Computed values

Calculations on Sb2AsPO10 (C2) (-0.75% uniaxial strain along [001]) with HSE06@PBE yield a calculated smallest direct gap of 3.903 eV.
With GLLB-SC, we obtain for Mg3HgF8 (Pmmm) a CBM effective mass of 0.97 m₀.
Calculations on HfTiN2O (Cm) (+3.38% shear strain between [100] and [010]) with GGA-PBE (remark: doubtful: the cells may differ in a second way, such as a distortion that only some of them made, so their differences needn't come from the stated change) yield a hole effective mass mh* harmonically averaged over directions of 0.907 m₀.
With MACE-MPA-0 (machine-learned potential), we obtain for C15 TaV₂ (Fd3̄m) (+2% uniaxial strain along [001], other dimensions held) a strain energy of 6.558 meV atom⁻¹ and a uniaxial stress (tension positive) of 6.749 GPa.
With PBEsol+D3(BJ), we obtain for Mg2Zn3O5 (Cm) a CBM effective mass of 0.24 m₀.
Calculations on Pb₂TiBiO₆ (Fm3̄m) (at 4 GPa) with r²SCAN yield a length of lattice vector a of 8.198 Å, a mass density of 9.251 g/cc and an average nearest-neighbour interatomic distance of 2.152 Å.
Calculations on SnGeS₃Se (Ima2) with SevenNet-0 (machine-learned potential) (remark: without LO-TO splitting) yield a highest Γ-point phonon frequency of 298 cm-1.
With r²SCAN, we obtain for Sr₂HfSnO₆ (Fm3̄m) (on the lattice of Sr2HfGeO6) a static dielectric constant ε0 of 28.8.
With LDA, we obtain for CdHgSeTe (R3m) (remark: without LO-TO splitting) a highest Γ-point phonon frequency of 170 cm-1.
With GGA-PBEsol, we obtain for Li₃SbAs₂Cl₂ (Fmm2) (at 3 GPa) a volume of 18.4 Å3/atom.
Calculations on Ni₆SiGe₂ (P6̄) with PET-OMat-S (machine-learned potential) yield a volume of 11.7 Å3/atom.
With GGA-PBEsol, we obtain for ScGa₂AlN₄ (P4̄2m) a calculated band-gap energy of 2.53 eV.
Calculations on IrCu (P4/mmm) with GGA-PBE yield a bulk elastic modulus of 228 GPa.
With GGA-PBE, we obtain for WC-type NbN (+1% biaxial strain in the (0001) plane) a DOS within ~0.2 eV of EF of 0.121 states/eV per atom, a strain energy of 4.498 meV atom⁻¹ and an average in-plane stress (tensile positive) of 7.033 GPa.
With MACE-MPA-0 (machine-learned potential), we obtain for RuCo2IrSi8 (Pmmm) a bulk elastic modulus of 169 GPa.
With HSE06@PBE, we obtain for a sheet of WTe2 an EA of 3.08 eV.
Calculations on Ti₂HfCN₂ (Imm2) with GGA-PBE yield a DOS within ~0.2 eV of EF of 0.362 states/eV per atom.
With PET-MAD-S 1.6 (machine-learned potential), we obtain for NbTaSiGe (Pmmm) a bulk elastic modulus of 159 GPa.
With GGA-PBEsol, we obtain for In₄AlP₅ (R3m) (-1% uniaxial strain along [0001]) a hole effective mass mh* harmonically averaged over directions of 0.178 m₀, a strain energy of 0.884 meV atom⁻¹ and a uniaxial stress (tension positive) of -1.142 GPa.
With PET-OMat-S (machine-learned potential), we obtain for L10 PdFe (P4/mmm) a volume of 13.0 Å3/atom.
Calculations on CaV₂O₆ (C2/m) (at 6 GPa) with GGA-PBE yield a static dielectric constant ε0 of 21.8. As measured, CaV2O6 (C2/m) at ambient pressure has a static permittivity of 10.2 (ceramic, microwave frequency).
With r²SCAN, we obtain for TiSi₂C₃ (I4̄m2) (remark: doubtful) a static dielectric constant ε0 of 14.9.
Calculations on HfZrVS6 (P3m1) with BLYP yield a DOS within ~0.2 eV of EF of 0.634 states/eV per atom, a DOS spin polarization near EF of 46.76 % and a maximum atom-resolved spin moment of 1.716 μ_B.
With r²SCAN+D3(BJ), we obtain for InBi (P4/nmm) (-2.4% uniaxial strain along [001]) (remark: doubtful) a DOS within ~0.2 eV of EF of 0.282 states/eV per atom.